Computed values

Formula & Space group & Method & Lead of the lowest order, collinear or not, over parallel spins [meV per magnetic atom] \\
\hline
Co3GaSn2 & P6/mmm & r2SCAN & 28 \\
AcMnGe & P4/nmm & r2SCAN & 169 \\
manganese(II) selenide & P$\bar{4}$3m & r2SCAN+rVV10 & 355 \\
MnAs$_2$ & Pa$\bar{3}$ & r2SCAN & 0.0 \\
MnBe2 & P63/mmc & r2SCAN & 226 \\
Ni$_3$MnFe$_2$O$_8$ & R$\bar{3}$m & r2SCAN & 211 \\